When SrMg2SnSi(100) (#107) (9.2 Å thin film) is calculated with DFT-r2SCAN, the electronic density of states near the Fermi level (within about 0.2 eV) is 0.381 states/eV per atom.

When MoAlN2(11-20) (#156) (7.5 Å thin film) is calculated with DFT-r2SCAN, the electronic density of states near the Fermi level (within about 0.2 eV) is 0.153 states/eV per atom.

When Nb2RhCo2(100) (#127) (6.7 Å thin film) is calculated with HSEsol (remark: doubtful), the electronic density of states near the Fermi level (within about 0.2 eV) is 0.676 states/eV per atom.

We ran DFT-r2SCAN on BaNi3(11-20) (#166) (12.2 Å thin film) and found that its electronic density of states near the Fermi level (within about 0.2 eV) is 1.083 states/eV per atom.